Calculated properties

Task: estimate the unimolecular rate theory on ωB97M(2)//PBE0-D3(BJ) result for gaseous O2 (10 Pa partial pressure, N2 buffer gas at 100 Pa) (remark: the same calculation in ωB97M-V missed its lab check on main-group rates).
Answer: log10 of an upper bound on the total one-step unimolecular decomposition rate in s⁻¹ (100 °C) -62.6, log10 of an upper bound on the total one-step unimolecular decomposition rate in s⁻¹ (200 °C) -47.9, log10 of an upper bound on the total one-step unimolecular decomposition rate in s⁻¹ (300 °C) -38.4 and log10 of an upper bound on the total one-step unimolecular decomposition rate in s⁻¹ (400 °C) -31.7

Q: What does RPBE-D3//r2SCAN+rVV10 give for Hf(OMe)4 adsorbed on amorphous SiO2 with 4.1 F per nm² (molecularly adsorbed at 0.69 per nm²) (remark: not checked against measurements; one small patch, and a learned potential made the glass; counts from the monomer, though the vapour can be largely dimers; the surface is metastable, as it has a lower form; at best metastable, as a reacted form is lower in r2SCAN+rVV10)?
A: The adsorption energy (negative if bound) is -0.76 eV.

Task: estimate the DFT (r2SCAN) result for an O atom (bonded to 1 Ga and 3 Zn; 3.66 Å from the defect) at an O vacancy holding one H (charge -1; as H on metal; the missing O was bonded to 2 In, 1 Ga and 1 Zn; nearest metals In at 1.6 Å, In at 2.0 Å, Zn at 2.2 Å, Ga at 3.3 Å and Ga at 3.4 Å) in amorphous InGaZnO4 (remark: such values missed their lab check; a learned potential made the glass; metals trap two of the electrons, and in HSE06 such forms are almost never as stable as charge +1).
Answer: quadrupole coupling C_Q of ¹⁷O -3.62 MHz and field-gradient asymmetry η 0.67

Task: estimate the r2SCAN+rVV10 with spin–orbit coupling result for Re-for-Mo substitution in a freestanding 2H-phase MoSe2 monolayer (remark: such values missed their lab check).
Answer: transition level above valence band (+1/0) 0.95 eV, transition level below conduction band (+1/0) 0.52 eV, transition level relative to the vacuum level (+1/0) -4.53 eV, transition level above valence band (0/-1) 1.68 eV, transition level below conduction band (0/-1) -0.22 eV and transition level relative to the vacuum level (0/-1) -3.80 eV